First-principles data

Au4In2Sn3BiSb2 (space group I-42m) by PET-MAD-S 1.6 (machine-learned potential) -> maximum zone-centre vibrational frequency of the computational cell 142.3 cm⁻¹, mixing energy relative to Au<sub>2</sub>InSn<sub>2</sub>Sb and Au<sub>2</sub>InBi<sub>2</sub>Sb in the P-4m2 structure -4.096 meV/atom
NaCl-type gallium(III) nitride by r2SCAN -> maximum zone-centre vibrational frequency of the computational cell 264.2 cm⁻¹
Sb2Se3 (space group C2/m) by optB88-vdW -> maximum zone-centre vibrational frequency of the computational cell 197.5 cm⁻¹
IrPb (space group Cmcm, No. 63) by PET-OMat-S (machine-learned potential) -> maximum zone-centre vibrational frequency of the computational cell 156.7 cm⁻¹
GaB<sub>2</sub> (space group P6/mmm, No. 191) by PET-MAD-S 1.6 (machine-learned potential) -> maximum zone-centre vibrational frequency of the computational cell 854.9 cm⁻¹
CuAu4Sn (space group C2/m) by PET-OMAD-S (machine-learned potential) (remark: doubtful: the cells may differ in a second way, such as a distortion that only some of them made, so their differences needn't come from the stated change) -> maximum zone-centre vibrational frequency of the computational cell 164.2 cm⁻¹
CaSn<sub>2</sub>Se<sub>2</sub>S (space group Amm2, No. 38) by PET-OMat-S (machine-learned potential) -> maximum zone-centre vibrational frequency of the computational cell 195.8 cm⁻¹
V3CrW2 (space group Amm2) by SevenNet-0 (machine-learned potential) -> maximum zone-centre vibrational frequency of the computational cell 208.2 cm⁻¹, mixing energy relative to V<sub>2</sub>W and Cr<sub>2</sub>W in the I4/mmm structure -18.00 meV/atom
Ni<sub>3</sub>Ag (space group Pmm2, No. 25) by r2SCAN (remark: doubtful) -> maximum zone-centre vibrational frequency of the computational cell 297.3 cm⁻¹
IrAgCu<sub>3</sub> (space group Cm, No. 8) by PET-OMat-S (machine-learned potential) -> maximum zone-centre vibrational frequency of the computational cell 248.0 cm⁻¹
TiO2 (space group Pa-3), on the lattice of GeO2 by r2SCAN -> maximum zone-centre vibrational frequency of the computational cell 789.4 cm⁻¹
ordered Zn<sub>0.75</sub>Cd<sub>0.25</sub>As<sub>2</sub> (space group P-3m1, No. 164) by HSE06 -> maximum zone-centre vibrational frequency of the computational cell 213.1 cm⁻¹, mixing energy relative to CdAs<sub>2</sub> and ZnAs<sub>2</sub> in the P-3m1 structure 9.077 meV/atom
InPd (space group Pm-3m) by r2SCAN -> maximum zone-centre vibrational frequency of the computational cell 169.9 cm⁻¹
ordered Al<sub>0.5</sub>Ga<sub>0.5</sub>As<sub>0.75</sub>Sb<sub>0.25</sub> (space group Amm2, No. 38) by GFN1-xTB (tight binding) -> maximum zone-centre vibrational frequency of the computational cell 350.1 cm⁻¹
Li<sub>2</sub>MnSnSe<sub>4</sub> (space group I-4, No. 82), +3% biaxial strain in (001), no Poisson relaxation by SevenNet-l3i5 (machine-learned potential) -> maximum zone-centre vibrational frequency of the computational cell 282.2 cm⁻¹, strain energy 8.735 meV/atom, average in-plane stress (σ<sub>xx</sub> + σ<sub>yy</sub>)/2 (tensile > 0) 1.655 GPa
KAgO<sub>2</sub> (space group Cmcm, No. 63) by PBEsol -> maximum zone-centre vibrational frequency of the computational cell 589.2 cm⁻¹